Compound  Space group  Theory  Remark  Result
RuPS  P213  r²SCAN+rVV10  the crystal is unstable  energy to give off solid S 0.15 eV per S atom
Tl$_2$HfS$_3$  P2$_1$/m  r2SCAN  -  energy to give off solid S 1.61 eV per S atom; mass that the first step gives off as S 4.7 %
AgRhS2  P21/m  r2SCAN  -  energy to give off solid S 0.59 eV per S atom; mass that the first step gives off as S 5.8 %
ordered Mg$_{0.8}$Hg$_{0.2}$S  R3m  r2SCAN  the crystal is unstable  energy to give off solid S 0.10 eV per S atom